First-principles data

compound  space group  method  result
Np2Be4AlSi3  P-4m2  r²SCAN  per-atom electron population of the occupied Np(6d) states 2.6; occupied Np 6d band centre relative to EF -3.56 eV; per-atom electron population of the occupied Np(5f) states 4.2; occupied Np 5f band centre relative to EF -0.97 eV; per-atom electron population of the occupied Al(3p) states 1.8; occupied Al 3p band centre relative to EF -4.06 eV
KHg(HF2)F4  P-1  r²SCAN  nearest-neighbour bond length d(H–F) 1.14 angstrom; nearest-neighbour bond length d(Hg–F) 1.92 angstrom; nearest-neighbour bond length d(K–F) 2.69 angstrom
C18H13N3O  P-1  r2SCAN+rVV10  nearest-neighbour bond length d(C–H) 1.08 angstrom; nearest-neighbour bond length d(C–O) 1.23 angstrom; nearest-neighbour bond length d(C–N) 1.30 angstrom; smallest nitrogen–nitrogen separation d_min 1.36 angstrom; smallest carbon–carbon separation d_min 1.37 angstrom
BaCuInF7  C2/c  r²SCAN  band gap pressure coefficient -49.4 meV/GPa; calculated bandgap volume deformation potential αV 2.20 eV; calculated derivative of the smallest direct gap with respect to ln V 2.21 eV; d ln M/d ln V 0.15; B 44.6 GPa
HfZr5  P6/mmm  r²SCAN  formation energy per atom -0.01 eV per atom
La2FeCrO6  P21/c  r2SCAN+U  VB effective density of states at 300 K 3.9e+20 cm^-3; E(VB) − E(VB−1) in the spin channel of the valence-band maximum 0.00 eV; depth of the opposite-spin valence-band top below the VBM 0.54 eV
LiCrGeS3  P21/m  r2SCAN+rVV10 shifted to the HSE06 gap  calculated optical absorption onset relative to Eg 0.13 eV; lowest photon energy with direct absorption coefficient α_dir ≥ 10 μm⁻¹ 2.04 eV; α at 589 nm (direct transitions only) 10 per μm; ideal solar cell efficiency η (thickness L = 0.5 μm, direct absorption) 24.6 %
Na2Ce3Br8  P1  r2SCAN+U  μ0M 0.16 T